crystal & space group & case & functional & remark & conduction band minimum below the vacuum level [eV] \\
\hline
VOBr2 & Immm & sheet, 3 layers & HISS & doubtful: this k-mesh is coarse for a metal & 6.15 \\
Na4AgI5 & R-3m & (11-20) surface, 4.5 Å film & r2SCAN meta-GGA & - & 2.24 \\
InGa4As5 & Cm & (010) slab, 4.1 Å film & DFT (PBEsol) & - & 3.69 \\
Mg2CdTe3 & Cc & (010) surface, 6.8 Å film & DFT (PBEsol) & - & 3.65 \\
ScAgSe2 & P212121 & (001) slab, 13.1 Å film & r2SCAN meta-GGA & - & 4.96 \\
In2ZrCl6 & C2/m & (001) slab, 17.2 Å film & HSE06 hybrid DFT & - & 3.82 \\
Na2MgSnSe4 & I-4 & (100) surface, 10.3 Å film & DFT (PBEsol) & - & 4.11 \\
FrGaSSe & P-1 & (100) slab, 11.1 Å film & HSE06 hybrid DFT & - & 2.40 \\
In4AlP5 & I-4m2 & (100) slab, 4.1 Å film & HSE06 hybrid DFT & - & 3.36 \\
RbLiPbCl6 & P312 & (11-20) surface, 6.6 Å film & HSE06 hybrid DFT & - & 5.44 \\
hexagonal YH3O3 & P63/m & (0001) surface, 7.0 Å film & r2SCAN meta-GGA & - & 1.09 \\
yttrium oxide & - & film, in (001) orientation,, about 13 Å thick, with Gd for the outermost Y & r2SCAN meta-GGA & - & 1.38 \\